Computed values

| formula | space group | system | method | total spin-up minus spin-down population of the Ir atoms [electrons] | total spin-up minus spin-down population of the O atoms [electrons] | total spin-up minus spin-down population of the Si atoms [electrons] |
|---|---|---|---|---|---|---|
| α-quartz SiO2 | P3221, no. 154 | Ir in an interstitial position (Ir_{i}), Q = +1, S = 1, ~C2 | DFT-HSE06 | 1.69 | 0.30 | 0.00 |